First-principles data

nickel monoaluminide (space group P2_13, #198); MS1; electronic DOS in a window of about ±0.2 eV centered on the Fermi energy 0.336 states/eV per atom
molybdenum phosphide (space group P-6m2, #187), (11-20) in-plane biaxial strain of -1.5%; rSCAN; electronic DOS in a window of about ±0.2 eV centered on the Fermi energy 0.388 states/eV per atom; average band velocity magnitude at EF 6.240 10⁵ m/s
Al2Fe5 (space group R-3m, #166); DFT-r2SCAN; electronic DOS in a window of about ±0.2 eV centered on the Fermi energy 0.644 states/eV per atom; spin polarization around the Fermi energy -46.65 %; largest on-site spin moment 2.690 μB
Sn2GeSi (space group Pmm2, #25), uniaxial strain ε = -2.25% along [010]; SCAN; electronic DOS in a window of about ±0.2 eV centered on the Fermi energy 0.050 states/eV per atom
BiCdCs (space group P4/nmm, #129), +3.6% shear deformation between [100] and [001]; BEEF-vdW; electronic DOS in a window of about ±0.2 eV centered on the Fermi energy 0.134 states/eV per atom
Al2InPAs2 (space group Immm, #71); DFT-r2SCAN; electronic DOS in a window of about ±0.2 eV centered on the Fermi energy 0.347 states/eV per atom
Nb2TiB4 (space group Immm, #71); HSEsol; electronic DOS in a window of about ±0.2 eV centered on the Fermi energy 0.143 states/eV per atom
Sc2HfO (space group Cmmm); BLYP; electronic DOS in a window of about ±0.2 eV centered on the Fermi energy 0.895 states/eV per atom; average band velocity magnitude at EF 2.913 10⁵ m/s
Ga2Pd2YLa (space group P-3m1, #164), using the LaScPd2Ga2 cell parameters; DFT-r2SCAN; electronic DOS in a window of about ±0.2 eV centered on the Fermi energy 0.660 states/eV per atom; intraband plasma frequency ωp (isotropic average) 4.198 eV; in-plane Drude plasma frequency 4.197 eV; intraband plasma energy for polarisation parallel to the c axis 4.199 eV; ρ0λ averaged over transport directions 13.55 10⁻¹⁶ Ω m²; basal-plane ρλ 14.05 10⁻¹⁶ Ω m²
TiHf2Te6 (space group P-3m1, #164), (0001) in-plane biaxial strain of +1%; r²SCAN+D3(BJ); electronic DOS in a window of about ±0.2 eV centered on the Fermi energy 0.280 states/eV per atom; strain-induced change in total energy 1.868 meV/atom; average in-plane stress (tensile positive) 0.930 GPa
Ba3Y (space group P4/mmm); TPSS; electronic DOS in a window of about ±0.2 eV centered on the Fermi energy 1.398 states/eV per atom
InPdIrSc (space group I-4m2, #119); optB88-vdW; electronic DOS in a window of about ±0.2 eV centered on the Fermi energy 0.442 states/eV per atom; average band velocity magnitude at EF 5.361 10⁵ m/s
PbGe7 (space group Pmm2, #25); optB88-vdW; electronic DOS in a window of about ±0.2 eV centered on the Fermi energy 0.075 states/eV per atom
MoNbSeTe3 (space group P3m1, #156); DFT (LDA); electronic DOS in a window of about ±0.2 eV centered on the Fermi energy 0.597 states/eV per atom; largest on-site spin moment 0.000 μB
ZrNi4Ga (space group F-43m); DFT-HSE06; electronic DOS in a window of about ±0.2 eV centered on the Fermi energy 0.530 states/eV per atom
indium(I) selenide (space group P-3m1, #164), using the In2Te cell parameters; DFT-PBEsol; electronic DOS in a window of about ±0.2 eV centered on the Fermi energy 0.278 states/eV per atom; average band velocity magnitude at EF 6.968 10⁵ m/s